## H interstitial in amorphous In-Ga-O (In:Ga = 1:1), sample #2, 180 atoms
HISS + transition-state theory with r²SCAN prefactors results
remark: a learned potential made the glass; the activation energy is too high, to judge by measurements
log10 of the defect diffusivity in cm²/s, charge +1, 100 °C: -19.6
log10 of the defect diffusivity in cm²/s, charge +1, 200 °C: -15.8
log10 of the defect diffusivity in cm²/s, charge +1, 300 °C: -13.2
log10 of the defect diffusivity in cm²/s, charge +1, 400 °C: -11.5

## hydrogen interstitial (H_i) in amorphous In2O3, model 7 (180 atoms/cell), Fermi level at EC, reservoir ½H2
HISS results
remark: a learned potential made the glass; not checked against measurements; corrected for the glass's own relaxation
lowest defect formation energy over all sites, charge state +1: -0.55 eV

## bare amorphous InGaZnO4 substrate, Cl atom (bonded to Si, and to Zn of the surface) of intact adsorbed SiH2Cl2, adsorbed at a surface density of 0.86 × 10¹⁴ per cm²
r²SCAN ΔSCF on r²SCAN+rVV10 geometries results
remark: its lab check passed, but had no case like this; one small patch, and a learned potential made the glass; at best metastable, as a reacted form is lower
Cl 2p3/2 binding energy (referenced to the vacuum level of the adsorbate-free surface, calibrated to one measured line): 206.84 eV

## NH2/NH-terminated a-Si3N4 (4.3 NH2 nm⁻², 4.3 NH nm⁻²), etch step (*N)SiF3 + HF(g) → *NH + SiF4(g) (HF breaking the last Si-N back bond; once the site has reacted with 2 HF; the site also has a dative bond to *NH2), Si site with initial bond lengths Si–F 1.61, 1.61 and 1.63 Å, Si–N 1.73 and 2.15 Å, cleavage of the 1.73 Å bond, 1.16 nm² surface cell
r²SCAN+rVV10 results
remark: its edge-sharing tetrahedra may be unusually reactive; one patch of a glass that a learned potential made; one site of one small amorphous model; the surface is metastable, as it has a lower form
top of the slab's occupied states relative to vacuum at the end of the step, with any evolved gas removed: -4.64 eV
E_LUMO − E_vac of the slab (after the step, any gaseous product desorbed): -0.78 eV
dipole moment change Δμz per cell (z pointing out of the surface, after minus before the step, any volatile product removed): 0.18 e Å

## N on S's site in free-standing monolayer 1T-PtS2
rev-vdW-DF2 results
remark: a lower bound, as the guest's own compounds aren't counted; not checked against measurements
defect formation energy in the neutral charge state, Pt-rich limit, N2 gas as the N reservoir: 2.49 eV
defect formation energy in the neutral charge state, S-rich limit, N2 gas as the N reservoir: 2.98 eV

## otherwise adsorbate-free Si(001)-(2×1), reaction SiHCl* → SiH* + Cl* (decomposition of an adsorbed fragment; the group's Cl moves to a surface Si atom that is two bonds from its site) bridging the two atoms of one dimer (Si and Si), surface supercell of 2.36 nm²
r²SCAN+rVV10 results
remark: this method missed its lab check on barriers
activation energy Ea: 0.75 eV
activation energy for the back reaction: 0.71 eV

## SrZn5 in Pnma, r2SCAN structure, axes b < c < a
PBEsol + Boltzmann transport with a constant mean free path results
remark: not checked against measurements
Δρ⊥/ρ0 (orbital, averaged over three axes, Bλ = 100 T·nm): 5.6 %
Δρ⊥/ρ0 (orbital, averaged over three axes, Bλ = 1000 T·nm): 99 %
orbital Δρ/ρ (B ∥ I, three-axis average, Bℓ = 100 T nm): 3.1 %
orbital Δρ/ρ (B ∥ I, three-axis average, Bℓ = 1000 T nm): 40 %

## low quartz (SiO2), As_O, most stable geometry for each charge state
DD-r²SCAN results
remark: not checked against measurements
defect relaxation volume for q = 0: 33.3 Å^3

## 4H-SiC(0001), with one OH on each top Si atom, reaction O-H* + HfCl4 → O-HfCl3* + HCl (first ligand exchange), surface supercell of 0.98 nm²
transition-state theory on r²SCAN+rVV10 results
remark: this method missed its lab check on barriers; on the hexagonally stacked one of this polytype's two terraces
log10 of the rate constant in s⁻¹ from the adsorbed state at 100 °C: 9.8
log10 of the rate constant in s⁻¹ from the adsorbed state at 200 °C: 10.4
log10 of the rate constant in s⁻¹ from the adsorbed state at 300 °C: 10.8
log10 of the rate constant in s⁻¹ from the adsorbed state at 400 °C: 11.0

## wurtzite GaN with B on 8.33% of the cation sites, (0001) film at -2% biaxial strain, one quasi-random Ga44B4N48 cell, uniform polarization reversal through the layered hexagonal structure
r²SCAN+rVV10 results
remark: this method missed its lab check; real films switch at far lower fields
ideal coercive field from the steepest point of the switching energy profile, forward: 47.9 MV/cm
intrinsic coercive field from max. dE/dP along the path, backward switching: 48.3 MV/cm

## H/Si0.5Ge0.5(100)-(2×1) with two H per dimer, one on each atom, reacted CH2 (turned into CH3 (with H from the slab, on Si)), adsorbed at a surface density of 0.82 × 10¹⁴ per cm²
r²SCAN on r²SCAN+rVV10 geometries results
remark: one random arrangement of the alloy; other products may be lower
vacuum-level shift upon adsorption (vs. the adsorbate-free surface): -0.16 eV

## gas-phase dissociative ionization e⁻ + HNEt2 → CH3CH2NHCH2CH2 + H⁺ + 2 e⁻, parent molecule: diethylamine
ωB97M-V//ωB97X-D3(BJ) results
thermodynamic threshold (T = 0 K): 17.75 eV

## amorphous In-Ga-Zn oxide (In:Ga:Zn = 3:1:1), O atom (bonded to 2 In and 2 Zn; to 3 In and 1 Zn without the defect; 3.66 Å from the defect) at an O vacancy (charge 0; the missing O was bonded to 4 In; nearest metals In at 1.9 Å, In at 2.0 Å, In at 2.6 Å, In at 2.6 Å and In at 3.6 Å)
DFT-r2SCAN results
remark: such values missed their lab check; a learned potential made the glass
¹⁷O C_Q: -2.37 MHz
electric field gradient asymmetry parameter: 0.24

## F-43m 3C-SiC with P impurities filling 3.7% of the Si sites (N_P = 1.8×10²¹ cm⁻³), periodic neutral impurities, r2SCAN lattice of the undoped host, spin-orbit coupling neglected
HSE06 on r²SCAN geometries results
remark: this method missed its lab check
Fermi level relative to the valence band maximum: 2.881 eV
optical effective mass of the conduction electrons: 0.367 m0
unscreened free-carrier plasma energy: 2.59 eV

## gas-phase proton-transfer reaction RhCl(CO)2 + CH3OH → Rh(CH3O)(CO)2 + HCl
ωB97M-V//ωB97X-D3(BJ) results
remark: this method missed its lab check on transition metals' reaction enthalpies
H(products) − H(reactants) at 298 K: 81.4 kJ mol⁻¹
reaction Gibbs free energy (T = 100 °C, p = 1 bar): 85.2 kJ mol⁻¹
reaction Gibbs free energy (T = 200 °C, p = 1 bar): 86.6 kJ mol⁻¹
reaction Gibbs free energy (T = 300 °C, p = 1 bar): 87.9 kJ mol⁻¹
reaction Gibbs free energy (T = 400 °C, p = 1 bar): 89.1 kJ mol⁻¹

## α-Al2O3 in R-3c, C on Al's site next to Ga on Al's site, charge +1, C1 symmetry, local vibrational mode: the 2nd highest of 3
RPBE at r²SCAN's lattice results
remark: its lab check passed, but had no case like this
harmonic wavenumber ν̃: 1368 cm-1